DFT results

Compound, Space group, Method, Remark, Result
ordered ZnAs₁.₂₅P₀.₇₅, "P1, No. 1", r2SCAN, -, hole effective mass (harmonic mean over directions) 0.651 m_e; 50th-percentile optical transition energy 4.343 eV; excess enthalpy over a mechanical mixture of Pna21 ZnP₂ and Pna21 ZnAs₂ 18.61 meV atom⁻¹
RbKMgH4, I4mm, LDA, doubtful, hole effective mass (harmonic mean over directions) 1.341 m_e
SrCaSi, F-43m, GLLB-SC, doubtful, hole effective mass (harmonic mean over directions) 0.719 m_e
LiCu₂AgCl₄, "I4̄, No. 82", SOGGA, -, hole effective mass (harmonic mean over directions) 1.718 m_e; 50th-percentile optical transition energy 7.843 eV; excess enthalpy over a mechanical mixture of I4̄2m LiAg₃Cl₄ and I4̄2m LiCu₃Cl₄ 2.878 meV atom⁻¹
PbSnSSe, "Pm, No. 6", r2SCAN, -, hole effective mass (harmonic mean over directions) 1.257 m_e
Ca₂AuO₂Br, "R3̄m, No. 166", MGGAC, doubtful, hole effective mass (harmonic mean over directions) 3.026 m_e
ZrSn₂S₂Se₄, "Cm, No. 8", HLE17, doubtful, hole effective mass (harmonic mean over directions) 0.532 m_e
CuCd2AlSe4, I-4, r2SCAN, -, hole effective mass (harmonic mean over directions) 0.356 m_e; Hill shear modulus 21.60 GPa; E_VRH 57.90 GPa; c11 79.49 GPa; c12 52.49 GPa; c13 51.56 GPa
ordered Sr₁.₅Ca₀.₅SnO₄, "Amm2, No. 38", r2SCAN, doubtful, hole effective mass (harmonic mean over directions) 1.374 m_e
LaZnPS, "R3̄m, No. 166", r²SCAN+SOC, -, hole effective mass (harmonic mean over directions) 0.463 m_e
CsHF₂, "C2/m, No. 12", rev-vdW-DF2, doubtful, hole effective mass (harmonic mean over directions) 3.479 m_e
IrSF, "P3m1, No. 156", r²SCAN+D3(BJ), -, hole effective mass (harmonic mean over directions) 1.016 m_e